Calculated properties

Task: estimate the LAK on r²SCAN geometries result for an O vacancy (charge +1; the missing O was bonded to 2 In, 1 Ga and 1 Zn; nearest metals Ga at 1.7 Å, Zn at 2.0 Å, In at 2.5 Å, In at 2.9 Å and Ga at 3.2 Å) in amorphous InGaZnO₄ with a low mass density of 5.53 g cm⁻³ (remark: not checked against measurements; a learned potential made the glass; this form is never the stable one in HSE06).
Answer: overall ESR hyperfine broadening from In, Ga and H nuclei (standard deviation σ) 56.1 mT, standard deviation of the full EPR spectrum due to In, Ga and H hyperfine splittings excluding the largest-contributing nucleus 10.0 mT and spin participation number divided by the number of atoms in the cell (N ≈ 170) 0.051